Computed values

crystal & symmetry & system & method & remark & result \\
\hline
IGZO & P2/m & point defect $\mathrm{P_{O}}$, ordered Ga/Zn rows, defect charge -1, site: O, first shell: 1 × Zn at 1.98 Å, 3 × In at 2.15–2.17 Å & r²SCAN & - & atoms-in-molecules (AIM) charge of one oxygen atom 4.2 Å from the defect's center -1.31 e; mean QTAIM charge q(O) of 2 atoms 5.3 Å from the centre of the defect -1.31 e \\
O$_{2}$* → 2 O* on acac-precovered Ir(111) (3.1 acac/nm²) & - & 1.61 nm² cell, acac: acetylacetonate & harmonic transition-state theory on RPBE//rev-vdW-DF2 & the layer rearranges into a lower form than its reference; the layer has a lower arrangement that the search missed; the barrier may be far too high, as the path may not begin at the reactant's lowest pose; counts from the reactant's rearranged layer; the top may be too high, as its layer is in a higher form than the reactant's; the search may have missed a lower arrangement of the layer & log10 k$_{b}$ (s⁻¹ per site, unit coverages) at 300 °C -5.7 \\
tantalum trialuminide(211) slab & I4/mmm & outer planes as cut: Al/Ta/Al/Al at depths of 0.0/0.4/0.8/1.3 Å, axes: 3.8 × 3.8 × 8.6 Å & optB88-vdW//rev-vdW-DF2 & not checked against measurements & surface energy γ (at mid-range chemical potentials) 2.16 J/m² \\
wurtzite GaN & P63mc & F on N's site next to interstitial F, charge +1 & r²SCAN & - & atoms-in-molecules (AIM) charge of one nitrogen atom 3.2 Å from the defect's center -1.60 e; mean QTAIM charge q(N) of 5 atoms 3.3 Å from the centre of the defect -1.60 e; atoms-in-molecules (AIM) charge of one nitrogen atom 3.4 Å from the defect's center -1.60 e; atoms-in-molecules (AIM) charge of one gallium atom 3.7 Å from the defect's center 1.64 e; atoms-in-molecules (AIM) charge of one gallium atom 3.8 Å from the defect's center 1.63 e \\
baddeleyite-type hafnium oxide & - & $\mathrm{N_{O}}$–$\mathrm{N_{O}}$, charge -1, spin 1/2, on the O site with 4 Hf at a mean 2.20 Å and the O site with 4 Hf at a mean 2.20 Å, about Ci symmetry, nucleus: O with 3 Hf at 2.03 to 2.11 Å, 2.94 Å from the atom with the most spin, mean of 2 alike & HSE & this charge is never the stable one & ¹⁷O Fermi contact term -2.72 MHz; uniaxial hyperfine constant b of the oxygen-17 nucleus (A∥ = a + 2b) -1.12 MHz; ¹⁷O quadrupole coupling constant -0.75 MHz; EFG asymmetry parameter η 0.74; spin-up minus spin-down electron count in the atom's Voronoi cell 0.005 electrons; local p-channel spin population (PAW-sphere projection) 0.005 electrons \\
an intermediate of the gas-phase ligand exchange Ir(acac)(cod) + Si2H6 → IrH(cod) + CH3C(O)CHC(CH3)OSiH2SiH3 & - & singlet, whose only reacting bonds are the old Ir-O and the new Ir-H; acac: acetylacetonate, cod: 1,5-cyclooctadiene & PBE0-D3(BJ)//ωB97X-D3(BJ) & not checked against measurements & H$_{rel}$ (298 K, separated reactants as zero) -53.5 kJ/mol \\
In-Ga-Zn oxide (amorphous, 2:1:1 metal atomic ratio) & - & In atom (bonded to 5 O; 2.52 Å from the defect) at an O vacancy holding two H (charge +2; as one H on metal and a hydroxyl; the missing O was bonded to 2 In and 2 Zn; nearest metals Zn at 1.9 Å, In at 2.2 Å, In at 2.2 Å, Zn at 2.6 Å and Zn at 3.5 Å) & LAK on r²SCAN geometries & such values missed their lab check, which had only other elements; a learned potential made the glass & indium-115 quadrupolar coupling C_Q -111 MHz \\
LaF3(0001) & - & reaction La(Me2amd)2* + F* → La vacancy + LaF(Me2amd)2(g) (Me2amd = N,N'-dimethylacetamidinate) at a top La atom (originally bonded to 9 F), 1.33 nm² cell & r²SCAN+rVV10 & not checked against measurements; a state may be metastable & etch product desorption energy 5.58 eV \\
the third intermediate in the aqueous cleavage of the Si-N bond of Si(NH2)3-NHSiF3 (a cluster model of silicon nitride) by water (helped by H3PO4) & - & 3 further explicit waters, etchant at 1 mol/L, associative path; at this point: adduct & ωB97M-V/SMD//B3LYP-D4 & - & Wiberg bond order between the central Si and the leaving N 0.66; central Si atomic charge (IAO) 1.76 e; leaving N atom charge (IAO) -1.25 e; Wiberg bond order (WBO) of the new silicon–oxygen bond 0.72 \\
Ru(chd)(CO)3 adsorbed on Ru(10-15) & - & chd: 1,3-cyclohexadiene & optB88-vdW//rev-vdW-DF2 & the same calculation in rev-vdW-DF2 missed its lab check on binding energies; some starts fell apart, so it may be short-lived & adsorption Gibbs free energy ΔG$_{ads}$(T, p) at T = 200 °C and p = 10 Pa, harmonic approximation -2.19 eV; adsorption Gibbs free energy ΔG$_{ads}$(T, p) at T = 300 °C and p = 10 Pa, harmonic approximation -1.84 eV; adsorption Gibbs free energy ΔG$_{ads}$(T, p) at T = 400 °C and p = 10 Pa, harmonic approximation -1.50 eV \\
alpha-alumina & R$\bar{3}$c & point defect $\mathrm{Y_{Al}}$, zero net charge & r²SCAN & - & on-site force constant of Y along the softest direction 17.0 eV/Å²; on-site force constant of Y along the intermediate principal axis 32.8 eV/Å²; on-site spring constant k$_{max}$ of yttrium in the direction of greatest stiffness 32.8 eV/Å² \\
intermetallic PtPb$_{3}$Bi & P4$_{2}$/mnm & cell and coordinates from the r²SCAN meta-GGA & r²SCAN + Boltzmann transport with a constant mean free path & not checked against measurements; without dispersion, so weakly bound layers or chains may lie too far apart & Δρ$_{⊥}$/ρ$_{0}$ (orbital, averaged over three axes, Bλ = 100 T·nm) 6.0 %; Δρ$_{⊥}$/ρ$_{0}$ (orbital, averaged over three axes, Bλ = 1000 T·nm) 100 %; longitudinal orbital MR (three-axis average, field × mean free path = 100 T nm) 2.7 %; longitudinal orbital MR (three-axis average, field × mean free path = 1000 T nm) 35 % \\
solid Si4O4Cl8 (SMILES Cl[Si]1(Cl)O[Si](Cl)(Cl)O[Si](Cl)(Cl)O[Si](Cl)(Cl)O1) & - & molecular crystal, space group P-1, 1 formula unit per primitive cell & PBE0-D4//rev-vdW-DF2 & the same calculation in rev-vdW-DF2 missed its lab check on differences between like compounds; melting and decomposition are ignored; a very soft mode may overstate the entropy and pressure & log10 vapour pressure (Pa) at 25 °C -3.1; log10 vapour pressure (Pa) at 75 °C -0.1; log10 vapour pressure (Pa) at 125 °C 2.2; T$_{sub}$(P$_{vap}$ = 1 Torr) 397 K \\
wz-Ga$_{0.75}$Sc$_{0.25}$N with O impurities on 6.25% of anion lattice sites, compensated by vacancies on 2.08% of cation lattice sites & - & zero pressure, one Ga$_{35}$Sc$_{12}$N$_{45}$O$_{3}$ SQS & LDA & not checked against measurements & squared thickness-mode coupling factor k_t² 8.1 % \\
gas-phase reaction Si(OMe)3(iPr-amd) → Si(OMe)3 + iPr-amd & - & iPr-amd: N,N'-diisopropylacetamidinato & PBE0-D3(BJ) & not checked against measurements & bond-breaking enthalpy at 298 K 405.4 kJ/mol; reaction entropy at 298 K and 1 bar 234 J/(mol K) \\
bulk NiCl2 & R-3m & etch reaction NiCl2(s) + 2 CNCH3(g) → NiCl2(CNCH3)2(g) & HSE06-D3(BJ)//r²SCAN+rVV10 & only r2SCAN+rVV10 has a lab check's verdict; another spin state is close in energy & overall reaction energy per atom removed 0.17 eV \\